First-principles data

DFT (r2SCAN) predicts that the (11-20) surface of AgInSn (space group R3m) (6.7 Å thick film) has an average distance from each atom to its closest neighbor of 2.796 Å, a film thickness measured between the outermost atomic centers of 5.779 Å and a minimum distance between any two atoms of 2.725 Å. DFT (r2SCAN) predicts that the (100) surface of BaAu₄As₂ (space group C2/m) (4.0 Å thick film) has an average distance from each atom to its closest neighbor of 2.659 Å, a film thickness measured between the outermost atomic centers of 2.695 Å and a minimum distance between any two atoms of 2.479 Å. DFT (r2SCAN) predicts that the (001) surface of WRh₃ (space group Pmmn) (14.2 Å thick film) has an average distance from each atom to its closest neighbor of 2.649 Å, a film thickness measured between the outermost atomic centers of 12.51 Å and a minimum distance between any two atoms of 2.621 Å. DFT-PBEsol predicts that a (110) slab of strontium pyrovanadate (Sr₂V₂O₇) (ca. 12 Å thick, in the ordered crystal's own setting, outermost O sites occupied by S) has an average distance from each atom to its closest neighbor of 1.857 Å, a thickness between the outermost atoms of 11.47 Å and a distance from a substituted site to the nearest host atom in the film of 2.173 Å. DFT (r2SCAN) gives the (101) surface of TaNbC₂ (space group I4₁/amd) (11.9 Å thick film) an average distance from each atom to its closest neighbor of 2.129 Å, a film thickness measured between the outermost atomic centers of 11.04 Å and a minimum distance between any two atoms of 2.014 Å. DFT-PBEsol predicts that the (100) surface of FePd₂Cu (space group I4/mmm) (7.8 Å thick film) has an average distance from each atom to its closest neighbor of 2.563 Å, a film thickness measured between the outermost atomic centers of 5.820 Å and a minimum distance between any two atoms of 2.530 Å. DFT (r2SCAN) gives the (110) surface of W₂IrRh (space group P4/mmm) (7.7 Å thick film) an average distance from each atom to its closest neighbor of 2.642 Å, a film thickness measured between the outermost atomic centers of 5.711 Å and a minimum distance between any two atoms of 2.621 Å. DFT-PBEsol predicts that the (010) surface of TiMn2Pt3 (space group Cmmm) (5.9 Å film) (remark: not the ground state) has an average distance from each atom to its closest neighbor of 2.655 Å, a film thickness measured between the outermost atomic centers of 4.371 Å and a minimum distance between any two atoms of 2.625 Å. DFT-PBEsol gives a (111) film of Mg8SiSn3 (about 12 Å thick, with Zn for the outermost Mg) an average distance from each atom to its closest neighbor of 2.749 Å, a thickness between the outermost atoms of 8.281 Å and a distance from a substituted site to the nearest host atom in the film of 2.592 Å. DFT-PBEsol predicts that a (100) slab of SrPd₂InSn (ca. 9 Å thick, in the ordered crystal's own setting, outermost Sn sites occupied by Pb) has an average distance from each atom to its closest neighbor of 2.745 Å, a thickness between the outermost atoms of 8.103 Å and a distance from a substituted site to the nearest host atom in the film of 2.722 Å. DFT (r2SCAN) gives the (11-20) surface of TiTaCN (space group R3m) (7.7 Å thick film) an average distance from each atom to its closest neighbor of 2.075 Å, a film thickness measured between the outermost atomic centers of 6.230 Å and a minimum distance between any two atoms of 2.008 Å. hybrid DFT (HSE06) predicts that the (010) surface of Ba2ThCu2Se5 (space group C2/m) (4.2 Å film) has an average distance from each atom to its closest neighbor of 2.565 Å, a film thickness measured between the outermost atomic centers of 3.095 Å and a minimum distance between any two atoms of 2.349 Å.